LC-ωPBE-D3(BJ)/SMD//B3LYP-D4 predicts that the aqueous cleavage of the Ge-Si bond of Ge(OH)2-Si on an edge of a ten-atom cage cut from silicon and capped with H, as on a (100) face, with Si elsewhere (a cluster model of SiGe) by water (alternative associative route rather than the lowest found, in neat water with 3 additional explicit waters) (remark: this method missed its lab check; ωB97M-V's barriers for Ge and SiGe are far above those from measured etch rates) has a Gibbs energy barrier at 25 °C (largest rise from the reactants or any minimum reached first) of 150.8 kJ/mol.

ωB97M-V/C-PCM//B3LYP-D4 predicts that the aqueous cleavage of the Zn-O bond of Zn(OH)(H2O)2-OGa(OH)2(H2O) (a cluster model of an oxide of In, Ga, Zn or Sn, such as IGZO or ITO) by H2O2 (keeping its O-O bond) (3 added explicit waters, c(etchant) = 1 mol/L, via initial addition of the new group to the metal) (remark: this method missed its lab check; the metal has fewer neighbors than in many solids, so may react far more easily than its film; the metal may hold too few waters; ωB97M-V's barriers on metals are below measured ones; forms with a further bridge, which can be much lower, were left out) has a Gibbs energy barrier at 25 °C (largest rise from the reactants or any minimum reached first) of 35.4 kJ/mol and a log10 of the Eyring rate per bond in s⁻¹ (25 °C, 1 mol/L of etchant) of 6.6.

ωB97M-V/C-PCM//B3LYP-D4 gives Si–N bond cleavage in Si(CH3)3-NHSiH3 (SiCN cluster model) by HF2⁻ and NH4⁺ in aqueous solution (extra explicit H2O: 3, etchant: 1 mol/L, preassociated, pathway: direct, no adduct) (remark: this method missed its lab check; ωB97M-V's Si-N barriers are far below those from measured etch rates) a Gibbs energy barrier at 25 °C (largest rise from the reactants or any minimum reached first) of 82.3 kJ/mol and a log10 of the Eyring rate per bond in s⁻¹ (25 °C, 1 mol/L of preassociated etchant) of -1.6.

ωB97M-V/C-PCM//B3LYP-D4 predicts that aqueous Hf–N bond cleavage by H2O2 (O–O bond intact) in the HfF3-NHHf(OH)3 cluster model of an oxidized hafnium nitride surface (3 added explicit waters, c(etchant) = 1 mol/L, via initial addition of the new group to the metal) (remark: this method missed its lab check; the metal has fewer neighbors than in many solids, so may react far more easily than its film; the metal may hold too few waters; ωB97M-V's barriers on metals are below measured ones; forms with a further bridge, which can be much lower, were left out) has a Gibbs energy barrier at 25 °C (largest rise from the reactants or any minimum reached first) of 79.0 kJ/mol and a log10 of the Eyring rate per bond in s⁻¹ (25 °C, 1 mol/L of etchant) of -1.0.

ωB97M-V/SMD//B3LYP-D4 gives F⁻-induced Si–O bond scission in the SiO2 model cluster Si(OSiH3)F2-OSiH3 in water (with 1 more explicit water and 1 M etchant, adduct-forming associative path) (remark: this method missed its lab check; with so few waters the barrier may be far off) a Gibbs energy barrier at 25 °C (largest rise from the reactants or any minimum reached first) of 85.9 kJ/mol and a log10 of the Eyring rate per bond in s⁻¹ (25 °C, 1 mol/L of etchant) of -2.3.

LC-ωPBE-D3(BJ)/SMD//B3LYP-D4 gives the breaking of the Si-N bond by HF2⁻(aq) in SiN_x modeled as the cluster SiF3-NHSiH3 (1 further explicit water, 1 mol/L etchant, associative path other than the lowest one found) (remark: this method missed its lab check; rough, as a constrained structure stands in for a saddle; the vibrations don't confirm a saddle; with so few waters the barrier may be far off; ωB97M-V's Si-N barriers are far below those from measured etch rates) a Gibbs energy barrier at 25 °C (largest rise from the reactants or any minimum reached first) of 41.8 kJ/mol.

ωB97M-V/SMD//B3LYP-D4 predicts that Si–Ge oxidation by Br2(aq) in SiGe modeled as the SiH2(GeH3)-GeH3 cluster (+3 explicit H2O, 1 M etchant, 1-step oxidation) (remark: this method missed its lab check; ωB97M-V's barriers for Ge and SiGe are far above those from measured etch rates) has a Gibbs energy barrier at 25 °C (largest rise from the reactants or any minimum reached first) of 105.7 kJ/mol, a log10 of the Eyring rate per bond in s⁻¹ (25 °C, 1 mol/L of etchant) of -5.7 and a log10 of the second-order Eyring rate constant per bond in L mol⁻¹ s⁻¹ (25 °C, dilute limit) of -5.7.

ωB97M-V/C-PCM//B3LYP-D4 gives Ge–Si oxidation by H2O2(aq) in SiGe modeled as the Ge(OH)F2-SiH3 cluster (stepwise oxidation mechanism, 3 additional explicit waters, etchant concentration 1 mol/L) (remark: this method missed its lab check; probably too high, as this functional overestimates saddles with a long O-O bond; ωB97M-V's barriers for Ge and SiGe are far above those from measured etch rates) a Gibbs energy barrier at 25 °C (largest rise from the reactants or any minimum reached first) of 89.5 kJ/mol and a log10 of the Eyring rate per bond in s⁻¹ (25 °C, 1 mol/L of etchant) of -2.9.

ωB97M-V/C-PCM//B3LYP-D4 gives H3PO4-mediated hydrolytic cleavage of the Si–Si bond of the silicon model cluster SiF3-SiH3 in water (with 3 extra explicit water molecules and 1 M etchant, via an associative route) (remark: this method missed its lab check) a Gibbs energy barrier at 25 °C (largest rise from the reactants or any minimum reached first) of 130.7 kJ/mol and a log10 of the Eyring rate per bond in s⁻¹ (25 °C, 1 mol/L of etchant) of -10.1.

PBE0-D3(BJ)/SMD//B3LYP-D4 gives the aqueous cleavage of the Si-P bond of SiH2(OH)-PH2 (a cluster model of phosphorus-doped silicon) by OH⁻ with N(CH3)4⁺ (3 further explicit waters, etchant at 1 mol/L, its parts already together, associative path) (remark: this method missed its lab check) a Gibbs energy barrier at 25 °C (largest rise from the reactants or any minimum reached first) of 57.6 kJ/mol and a log10 of the Eyring rate per bond in s⁻¹ (25 °C, 1 mol/L of preassociated etchant) of 2.7.

LC-ωPBE-D3(BJ)/SMD//B3LYP-D4 gives the breaking of the boron–oxygen bond of B(OH)2–OSi(OH)3, a molecular model of borosilicate glass, by HF together with the H3O⁺ ion in water (associative (A) path, second alternative to the lowest found, 3 added explicit waters, 1 M preassembled etchant) (remark: this method missed its lab check) a Gibbs energy barrier at 25 °C (largest rise from the reactants or any minimum reached first) of 50.6 kJ/mol.

LC-ωPBE-D3(BJ)/SMD//B3LYP-D4 predicts that the aqueous cleavage of the Si-C bond of SiF3-CH2Cl (a cluster model of a low-k film, as made or after a plasma) by OH⁻ (3 further explicit waters, etchant at 1 mol/L, associative path) (remark: this method missed its lab check) has a Gibbs energy barrier at 25 °C (largest rise from the reactants or any minimum reached first) of 129.2 kJ/mol and a log10 of the Eyring rate per bond in s⁻¹ (25 °C, 1 mol/L of etchant) of -9.8.